When NaAgBaMnV₂O₈ (P3m1) is calculated with PET-OMat-S (machine-learned potential) (remark: without LO-TO splitting), the maximum zone-center phonon frequency (no LO-TO splitting) is 861 cm^-1.
We ran SevenNet-0 (machine-learned potential) on TiAsO₄F (C2/m) (remark: without LO-TO splitting) and found that its maximum zone-center phonon frequency (no LO-TO splitting) is 939 cm^-1.
When Ge₂SeTe (P4/mmm) is calculated with DFT (PBEsol) (remark: without LO-TO splitting), the maximum zone-center phonon frequency (no LO-TO splitting) is 104 cm^-1.
When CuCNTe (P6₃mc) is calculated with DFT (PBEsol) (remark: without LO-TO splitting), the maximum zone-center phonon frequency (no LO-TO splitting) is 2168 cm^-1.
When COSe (R3m) (+3% (101̄0) biaxial strain) is calculated with HSE06+D3 (remark: without LO-TO splitting), the maximum zone-center phonon frequency (no LO-TO splitting) is 2066 cm^-1.
When Mg₂Zn₅S₇ (R3m) is calculated with PET-OMAD-S (machine-learned potential) (remark: without LO-TO splitting), the maximum zone-center phonon frequency (no LO-TO splitting) is 410 cm^-1.
When BaZrGeO₅ (C2/c) is calculated with MACE-MPA-0 (machine-learned potential) (remark: without LO-TO splitting), the maximum zone-center phonon frequency (no LO-TO splitting) is 795 cm^-1.
We ran r2SCAN meta-GGA on In₂GaAl₅N₈ (Cm) (remark: without LO-TO splitting) and found that its maximum zone-center phonon frequency (no LO-TO splitting) is 811 cm^-1.
When WPd₁₂ (Im3̄) is calculated with GFN1-xTB (tight binding) (remark: without LO-TO splitting), the maximum zone-center phonon frequency (no LO-TO splitting) is 203 cm^-1.
We ran PET-OMat-S (machine-learned potential) on Ba₃As₂Si₂ (Immm) (remark: without LO-TO splitting) and found that its maximum zone-center phonon frequency (no LO-TO splitting) is 324 cm^-1.
We ran PBE0 on Be₃HgS₄ (P4̄3m) (remark: without LO-TO splitting) and found that its maximum zone-center phonon frequency (no LO-TO splitting) is 562 cm^-1.
When Mo₂Ti₃Hf₂N₇ (R3m) is calculated with PET-OMat-S (machine-learned potential) (remark: without LO-TO splitting), the maximum zone-center phonon frequency (no LO-TO splitting) is 551 cm^-1.